First-principles data

Formula; System; Method; Remark; Co-adsorption energy of both molecules before reaction (negative if bound) [eV]; Reaction energy (from the separated reactants to the separated products) [eV]; Reaction energy (from the separated reactants to the adsorbed products, before desorption) [eV]; Desorption energy of both gaseous products [eV]
OH-terminated α-cristobalite SiO₂(101) with 4.9 OH nm⁻² as single silanols; reaction O-H* + BCl3 + H2O → O-BCl2* + HCl + H2O (first ligand exchange), slab area 1.63 nm² per cell; HSE06-D3(BJ)//r2SCAN+rVV10 with a ωB97M-V cluster correction; not checked against measurements; -1.55; -0.72; -1.39; 0.67